Calculated properties

Task: estimate the r²SCAN with spin–orbit coupling result for electrons as charge carriers in Y<sub>3</sub>GaS<sub>6</sub> in Cmc2<sub>1</sub>.
Answer: thermoelectric power at 600 K and a carrier density of 1e+18 cm⁻³ -683 μV K⁻¹, thermoelectric power at 600 K and a carrier density of 1e+19 cm⁻³ -484 μV K⁻¹, thermoelectric power at 600 K and a carrier density of 1e+20 cm⁻³ -289 μV K⁻¹ and thermoelectric power at 600 K and a carrier density of 1e+21 cm⁻³ -109 μV K⁻¹

Q: What does r²SCAN with spin–orbit coupling give for mobile holes (h⁺) in Ba<sub>2</sub>SrS<sub>3</sub> in Immm?
A: The thermoelectric power at 600 K and a carrier density of 1e+18 cm⁻³ is 743 μV K⁻¹, the thermoelectric power at 600 K and a carrier density of 1e+19 cm⁻³ is 545 μV K⁻¹, the thermoelectric power at 600 K and a carrier density of 1e+20 cm⁻³ is 352 μV K⁻¹ and the thermoelectric power at 600 K and a carrier density of 1e+21 cm⁻³ is 184 μV K⁻¹.

Task: estimate the HSE06 with spin–orbit coupling result for electrons in CeTi2O6 in C2/c (remark: The electrons are so heavy that they may hop rather than move in bands, which the calculation assumes).
Answer: thermoelectric power at 600 K and a carrier density of 1e+18 cm⁻³ -943 μV K⁻¹, thermoelectric power at 600 K and a carrier density of 1e+19 cm⁻³ -745 μV K⁻¹, thermoelectric power at 600 K and a carrier density of 1e+20 cm⁻³ -547 μV K⁻¹ and thermoelectric power at 600 K and a carrier density of 1e+21 cm⁻³ -348 μV K⁻¹

Task: estimate the HSE06 with spin–orbit coupling result for mobile holes (h⁺) in AlSiSe<sub>3</sub> in P-31m.
Answer: thermoelectric power at 600 K and a carrier density of 1e+18 cm⁻³ 727 μV K⁻¹, thermoelectric power at 600 K and a carrier density of 1e+19 cm⁻³ 528 μV K⁻¹, thermoelectric power at 600 K and a carrier density of 1e+20 cm⁻³ 330 μV K⁻¹ and thermoelectric power at 600 K and a carrier density of 1e+21 cm⁻³ 130 μV K⁻¹

Task: estimate the HSE06 with spin–orbit coupling result for electrons as charge carriers in K<sub>2</sub>Pt(IO<sub>3</sub>)<sub>6</sub> in R-3 (remark: The electrons are so heavy that they may hop rather than move in bands, which the calculation assumes).
Answer: thermoelectric power at 600 K and a carrier density of 1e+18 cm⁻³ -802 μV K⁻¹, thermoelectric power at 600 K and a carrier density of 1e+19 cm⁻³ -604 μV K⁻¹, thermoelectric power at 600 K and a carrier density of 1e+20 cm⁻³ -406 μV K⁻¹ and thermoelectric power at 600 K and a carrier density of 1e+21 cm⁻³ -210 μV K⁻¹

Task: estimate the HSE06 with spin–orbit coupling result for electrons as charge carriers in AgCuIn<sub>2</sub>Sn<sub>2</sub>S<sub>8</sub> in Imm2.
Answer: thermoelectric power at 600 K and a carrier density of 1e+18 cm⁻³ -413 μV K⁻¹, thermoelectric power at 600 K and a carrier density of 1e+19 cm⁻³ -232 μV K⁻¹ and thermoelectric power at 600 K and a carrier density of 1e+20 cm⁻³ -123 μV K⁻¹

Q: What does r²SCAN with spin–orbit coupling give for mobile holes (h⁺) in AgAsSeO<sub>6</sub> in P312 (remark: The undoped crystal's own electrons and holes change the coefficient by 10 μV/K or more up to 10¹⁸ per cm³ at 600 K and up to 10¹⁹ at 900 K, and the second set's often at heavier doping and lower temperature too. Those values, of which some even have their sign reversed, hang on the gap, and on giving electrons and holes the same relaxation time. r2SCAN usually makes a gap too narrow. HSE06 gives these bands a gap of 1.97 eV)?
A: The thermoelectric power at 600 K and a carrier density of 1e+18 cm⁻³ is 664 μV K⁻¹, the thermoelectric power at 600 K and a carrier density of 1e+19 cm⁻³ is 618 μV K⁻¹, the thermoelectric power at 600 K and a carrier density of 1e+20 cm⁻³ is 422 μV K⁻¹ and the thermoelectric power at 600 K and a carrier density of 1e+21 cm⁻³ is 225 μV K⁻¹.

Task: estimate the HSE06 with spin–orbit coupling result for mobile holes (h⁺) in TlPt<sub>2</sub>Se<sub>3</sub> in P-3m1.
Answer: thermoelectric power at 600 K and a carrier density of 1e+18 cm⁻³ 577 μV K⁻¹, thermoelectric power at 600 K and a carrier density of 1e+19 cm⁻³ 383 μV K⁻¹, thermoelectric power at 600 K and a carrier density of 1e+20 cm⁻³ 212 μV K⁻¹ and thermoelectric power at 600 K and a carrier density of 1e+21 cm⁻³ 75 μV K⁻¹

Task: estimate the r²SCAN with spin–orbit coupling result for electrons as charge carriers in BaWTeO<sub>5</sub>F<sub>2</sub> in P2<sub>1</sub>/c (remark: The electrons are so heavy that they may hop rather than move in bands, which the calculation assumes).
Answer: thermoelectric power at 600 K and a carrier density of 1e+18 cm⁻³ -734 μV K⁻¹, thermoelectric power at 600 K and a carrier density of 1e+19 cm⁻³ -536 μV K⁻¹, thermoelectric power at 600 K and a carrier density of 1e+20 cm⁻³ -338 μV K⁻¹ and thermoelectric power at 600 K and a carrier density of 1e+21 cm⁻³ -141 μV K⁻¹

Q: What does HSE06 with spin–orbit coupling give for mobile holes (h⁺) in AgGa<sub>5</sub>Se<sub>4</sub>S<sub>4</sub> in P-42m?
A: The thermoelectric power at 600 K and a carrier density of 1e+18 cm⁻³ is 680 μV K⁻¹, the thermoelectric power at 600 K and a carrier density of 1e+19 cm⁻³ is 481 μV K⁻¹, the thermoelectric power at 600 K and a carrier density of 1e+20 cm⁻³ is 283 μV K⁻¹ and the thermoelectric power at 600 K and a carrier density of 1e+21 cm⁻³ is 96 μV K⁻¹.

Task: estimate the r²SCAN with spin–orbit coupling result for electrons in rutile MgF2 in P42/mnm.
Answer: thermoelectric power at 600 K and a carrier density of 1e+18 cm⁻³ -503 μV K⁻¹, thermoelectric power at 600 K and a carrier density of 1e+19 cm⁻³ -307 μV K⁻¹ and thermoelectric power at 600 K and a carrier density of 1e+20 cm⁻³ -131 μV K⁻¹

Task: estimate the r²SCAN with spin–orbit coupling result for electrons as charge carriers in zinc-blende BeS in F-43m.
Answer: thermoelectric power at 600 K and a carrier density of 1e+18 cm⁻³ -561 μV K⁻¹, thermoelectric power at 600 K and a carrier density of 1e+19 cm⁻³ -364 μV K⁻¹, thermoelectric power at 600 K and a carrier density of 1e+20 cm⁻³ -178 μV K⁻¹ and thermoelectric power at 600 K and a carrier density of 1e+21 cm⁻³ -53 μV K⁻¹